Compound; Symmetry; System; expt.; Method; Remark; Result
RuNiSi4(100); C2/m; thickness t = 6.3 Å; -; LDA; -; DOS within ~0.2 eV of E_F 0.496 states/eV per atom
PtCdAl2; P-3m1; -; -; PBE; -; "DOS within ~0.2 eV of E_F 0.511 states/eV per atom; average v_F 7.471 10⁵ m/s"
InAlP2(010); Pmc21; thickness t = 20.8 Å; -; PBE; -; CBM depth below vacuum 3.9 eV
B2NP; R3m; -; -; r2SCAN; -; m_h* (harmonic average over directions) 0.289 m_e
VMoO5; P4/n; atomically thin sheet, 2 monolayers; -; vdW-DF-cx; -; "DOS within ~0.2 eV of E_F 0.137 states/eV per atom; spin polarization near the Fermi level 33.58 %; largest single-site spin moment (m_max) 0.817 μ_B"
Bi3SbS3Te3; -; Vac_{S}× center (next to 4 Bi and 2 Sb) in a sheet, 20-atom host supercell; -; r2SCAN; doubtful; CBM depth below vacuum 4.4 eV
PdAuSn2(11-20); P-3m1; thickness t = 8.3 Å; -; PBE; -; electron work function 4.3 eV
Al2PSb(11-20); R3m; thickness t = 12.4 Å; -; LAK; -; computed direct gap E_g,dir 1.577 eV
zinc blende AlP; -; -; a = 5.463 Å (synthesised from stoichiometric elements, X-ray diffraction), density = 2.4 g/cm³ (cubic, 300 K); PBEsol; -; "lattice parameter along the a axis 5.477 angstrom; calculated density 2.343 g/cm³; average distance from each atom to its closest neighbor 2.372 angstrom; avg. distance from P to its 4 NNs 2.372 angstrom"
Ge3Si3N8; Imm2; -; -; PET-MAD-S 1.6 (machine-learned potential); -; heat of formation -0.6 eV/atom
HgZnTe2; R3m; (11-20) surface, 6.7 Å film; -; PBE+D3; -; computed band gap 1.1 eV
PtNiGe; I-4m2; Zn substituting for Ni, 20% Zn; -; revPBE; -; DOS within ~0.4 eV of E_F 0.384 states/eV per atom